Computed values

Cu3Au-type Ni3In, Mn_{Ni}, x_Mn = 8.33% by r2SCAN+rVV10 -> density of states within about 0.4 eV of the Fermi energy 0.693 states/eV per atom, spin polarisation of the electronic states near the Fermi level -39.61 %, net μ_spin per cell 6.733 μB, maximum site-projected spin moment 3.808 μB
MnNi6Ga (space group P-6m2) by rev-vdW-DF2 -> density of states within about 0.4 eV of the Fermi energy 1.143 states/eV per atom, spin polarisation of the electronic states near the Fermi level -2.99 %, maximum site-projected spin moment 3.037 μB